Simulation summary

We ran r2SCAN on r2SCAN+rVV10 geometries on the reaction Si-N + NH3 → Si-NH2 + H-N of one molecule with one Si-N bond in a-Si4O5N2 (single typical site: bond length 1.71 Å, Si under attack with 4 N neighbors, departing N with 3 Si neighbors and angles to the bond of 113° and 129°) (remark: the same calculation in r2SCAN+rVV10 missed its lab check on reaction energies; a learned potential made the glass; other bonds change too; the attacked bond doesn't fully break) and found that its energy of reaction from the separated gas molecule and glass, negative when energetically favored is 2.33 eV.
When the etch step (*O)3SiF + HF(g) → (*O)2SiF2 + *OH (HF breaking the Si-O back bond) on amorphous SiO2 surface with 1.4 free OH/nm² (at the silicon atom that originally has one 1.58 Å Si-F bond and 1.62, 1.64 and 1.66 Å Si-O bonds, losing the 1.66 Å bond, 1.45 nm² per cell) is calculated with HSE06-D3(BJ)//r2SCAN+rVV10 with a CCSD(T) cluster correction (remark: not checked against measurements; one patch of a glass that a learned potential made; one site of one small amorphous model; the surface is metastable, as it has a lower form), the adsorption energy ΔE_ads of the unreacted species (more negative = more strongly bound) is -0.40 eV and the relative energy of the product (separated reactants = 0) is -1.87 eV.
We ran scalar-relativistic MP2 on an isolated neutral Se–Hf atom pair (lowest-energy electronic solution found, head-on encounter, energy as E_CM) (remark: not checked against measurements; lacks spin-orbit coupling, which matters here) and found that its apsis of the collision at 1 eV is 1.771 Å, its apsis of the collision at 3 eV is 1.721 Å, its apsis of the collision at 10 eV is 1.602 Å, its apsis of the collision at 30 eV is 1.415 Å and its apsis of the collision at 300 eV is 0.903 Å.
When the gas-phase oxidative addition of SiH2Cl2 to Pt(CH3)2 to form Pt(SiH2Cl)(CH3)2Cl is calculated with ωB97X-D3(BJ), the singlet TS entropy with respect to the isolated reactants (step 2 of 2, 298 K, 1 bar) is -173.5 J/(mol K) and the vibrational zero-point term in H(TS) − H(separated reactants) for elementary step 2 of 2 along the singlet route is 5.2 kJ mol⁻¹.
When an O atom (bonded to 4 In; 3.18 Å from the defect) at an O vacancy (charge +2; the missing O was bonded to 4 In; nearest metals In at 2.1 Å, In at 2.2 Å, In at 2.9 Å, In at 3.0 Å and In at 3.9 Å) in amorphous In2O3 is calculated with r2SCAN (remark: not checked against measurements; a learned potential made the glass; without the cell's charged background, about 0.2 eV higher per unit of positive charge; with the core hole its sign may differ), the initial-state oxygen 1s core-electron binding energy minus its mean value in the film without defects is 0.22 eV and the initial-state ΔBE(O 1s) vs. the same atom without the defect is -0.02 eV.
When an In atom (neighbours O at 2.06, 2.07, 2.07 and 2.07 Å; nearest metal Zn at 3.12 Å; 2.58 Å from the defect) at an O vacancy (charge +1; the missing O was bonded to 2 In and 1 Ga; nearest metals In at 2.1 Å, Ga at 2.5 Å, In at 2.6 Å, Zn at 3.1 Å and In at 4.0 Å) in amorphous 1:1:2 indium-gallium-zinc oxide is calculated with HSE06 on r2SCAN geometries (remark: not checked against measurements; a learned potential made the glass; this method's Ga and In couplings were 30 to 70% too small in two measured radicals; the isotropic part lacks core polarization; this form is never the stable one in HSE06), the ¹¹⁵In hyperfine tensor average (A_xx + A_yy + A_zz)/3 is 174 MHz, the principal ¹¹⁵In hyperfine coupling constant of least magnitude is 157 MHz, the ¹¹⁵In hyperfine coupling tensor principal component (intermediate in magnitude) is 158 MHz and the strongest principal hyperfine coupling to the indium-115 nucleus is 208 MHz.
We ran harmonic transition-state theory on r2SCAN+rVV10//rev-vdW-DF2 on H transfer from adsorbed CH3CH2CH2CH3 to the Ni/Si-terminated NiSi(010) surface (unit cell with b < a < c) to give CH3CH2CH2CH2* and H* (remark: the same calculation in rev-vdW-DF2 missed its lab check on barriers) and found that its lg(k_fwd/s⁻¹) at 200 °C is 0.8, its lg(k_fwd/s⁻¹) at 300 °C is 2.6, its lg(k_fwd/s⁻¹) at 400 °C is 4.0, its log10 of the reverse rate constant in s⁻¹ at 300 °C, per site at unit coverages is -4.0 and its log10 of the reaction probability per gas-surface collision at 300 °C is -9.2.
When Si-site Cd (Cd_Si) in α-Si3N4 (6c Wyckoff site, 4 N neighbors, mean distance 1.73 Å) is calculated with DD-RSH-CAM, the E_ZPL (electron capture, initial charge -1) is 5.07 eV, the Franck–Condon shift for electron capture at charge -1 is 0.88 eV, the mean energy of the phonons coupled to electron capture by a center of charge -1 is 95 meV, the lower limit of the Huang-Rhys parameter for electron capture at q = -1 is 9.3, the classical barrier for electron capture by multiphonon emission at a center of charge -1 is 5.02 eV and the emission peak energy for radiative electron capture in charge state -1 is 4.19 eV.
When the reaction Cl* + H* → HCl(g) (recombinative desorption) at neighbouring atoms of two dimers in one row (Si-Cl and Si-H) on Si(001)-(2×1):H with one Ge atom in the nearest like top-layer position not directly bonded to the reaction site, which is itself not part of the H coverage (2.36 nm² slab cell) is calculated with r2SCAN+rVV10 (remark: the saddle may be that of another motion), the ΔE_ZPE of activation is -0.06 eV.
When the reaction Pt(CH3)2(CO)2* + H* → Pt(CH3)(CO)2* + CH4* on Si-terminated PtSi(011) (axes b < a < c) is calculated with optB88-vdW//rev-vdW-DF2 (remark: the same calculation in rev-vdW-DF2 missed its lab check), the energy barrier measured from the isolated adsorbed reactants is 1.22 eV.
We ran scalar-relativistic r2SCAN on an isolated pair of neutral Se and Re atoms (lowest electronic state found, positive if the Re end is positive) and found that its net electric dipole at a pair distance of 0.8 Å is -2.80 D, its net electric dipole at a pair distance of 0.9 Å is -2.18 D, its net electric dipole at a pair distance of 1 Å is -1.47 D, its net electric dipole at a pair distance of 1.1 Å is -2.57 D, its net electric dipole at a pair distance of 1.2 Å is -1.81 D and its net electric dipole at a pair distance of 1.3 Å is -0.97 D.
When the gas-phase reaction RuOF4 → RuF4 + O is calculated with r2SCAN-D4//PBE0-D3(BJ) (remark: not checked against measurements), the ΔH_298K of reaction is 372.4 kJ mol⁻¹.